Calculated properties

## amorphous SiOₓ with x = 1.5 (modelled as Si44O66), one NH3 molecule, at one cell's bottleneck, in a ring of 10 Si and 4 O atoms, centred 1.7 Å from the nearest atom of the undisturbed glass, closest contact H to O 1.98 Å
PBE0-D3(BJ) on r2SCAN+rVV10 geometries results
remark: not checked against measurements; the glass is a bond-switching model; for the intact gas, which may also react with the glass; a lower path may be missing
barrier to permeation (highest point of the easiest path through the glass, relative to the free gas): 0.53 eV
barrier to diffusion (highest point of the easiest path through the glass, relative to the lowest site): 1.21 eV

## amorphous phase of As₂Se₃, one triplet O2 molecule, bottleneck of one cell, d(center–nearest atom) = 2.22 Å in the unperturbed host, guest–host d_min = 2.83 Å for O···As
r2SCAN on r2SCAN+rVV10 geometries results
remark: not checked against measurements; a learned potential made the glass; the search can miss sites where the gas takes an electron or reacts; what the saddle joins is unconfirmed; one of the path's saddles is unconfirmed, so the barrier may be too low; the top is approximate, as no saddle converged
barrier to permeation (highest point of the easiest path through the glass, relative to the free gas): 0.81 eV
barrier to diffusion (highest point of the easiest path through the glass, relative to the lowest site): 0.80 eV